Calculated properties

According to HSE06+D3, rhombohedral GeI₃ [R3̄] ((101̄0) plane strained biaxially by -1.5%) has a lattice constant c of 23.10 Å, a density of 4.123 g/cm³, a mean distance to the nearest neighbour of 2.499 Å, a shortest distance from I to its first shell of neighbours of 2.510 Å, a longest distance from I to its first shell of neighbours of 2.513 Å and a strain normal to the (10-10) plane of 0.851 %. At the DFT (PBEsol) level, tetragonal Ba₅Ga [P4/mmm] shows a volume of 48.6 Å³/atom. According to DFT (r2SCAN), rhombohedral Ga₂NP [R3m] (pressure: 8 GPa) has a lattice constant a of 3.447 Å, a lattice constant c of 17.19 Å, a density of 5.197 g/cm³, a mean distance to the nearest neighbour of 2.034 Å and a mean distance from the Ga site to its first shell of neighbours of 2.028 Å. At the WC level, tetragonal FeCo₂Ga₃ [P4/mmm] shows a net moment of 0.03 μB/atom. At the DFT (PBEsol) level, orthorhombic Mn₃Ga₂Si [Cmmm] (remark: without LO-TO splitting) shows a top optical phonon of 327 cm-1. At the LAK level, monoclinic ordered LaTa₀.₅Nb₀.₅N₂O [Pm] shows a mean electron mass of 0.92 m_e. At the DFT (PBEsol) level, tetragonal Mg₅FeNi₂O₈ [P4/mmm] (remark: not the ground state) shows a net moment of 0.46 μB/atom. At the CHGNet 0.3.0 (machine-learned potential) level, monoclinic Sr₂LaWO₆ [C2/m] ((001) plane strained biaxially by +1%) shows an energy relative to the unstrained cell of 0.893 meV/atom and a mean in-plane stress, positive in tension of 0.895 GPa. At the DFT (r2SCAN) level, Sn6SSeTe4 [P-3m1] (on the lattice of Ge6SSeTe4) shows a mean distance to the nearest neighbour of 2.882 Å and a mean distance from the Sn site to its 6 nearest neighbours of 2.913 Å. According to hybrid DFT (HSE06), SrAu4Bi4 [I4/m] has a density of states within about 0.2 eV of the Fermi level of 0.290 states/eV per atom. According to PET-MAD-S 1.6 (machine-learned potential), tetragonal ordered W₀.₇₅Mo₀.₂₅O₃ [I4mm] ((110) plane strained biaxially by -1%) has a volume of 13.8 Å³/atom. According to hybrid DFT (HSE06), tetragonal Zr₂MnZn [P4/mmm] has a density of states within about 0.2 eV of the Fermi level of 0.629 states/eV per atom, a mean Fermi velocity of 3.562 10⁵ m/s, a shear modulus (Hill average) of 68.89 GPa, a Young's modulus (Hill average) of 175.7 GPa, an elastic constant C11 of 229.6 GPa and an elastic constant C12 of 71.48 GPa.